DFT results

GGA-PBEsol predicts that the band of the antisymmetric Hf-O stretch of O bonded to C and Hf (one mode per cell) at the reacting site after the step O-Hf(OMe)3* → O-HfH(OMe)2* + H2C=O (earlier: Hf(OMe)4 monomer binds at O-H and loses OMe as MeOH) on α-cristobalite SiO2(101) surface with 4.9 single silanol groups per nm² (in-plane cell area of 1.6 nm²) (remark: such values missed their lab check in r2SCAN+rVV10; another conformer than in r2SCAN+rVV10; the product may have lower forms; less sure, as it couples to atoms that were held) has a harmonic vibrational wavenumber ν̃ of 454 cm-1.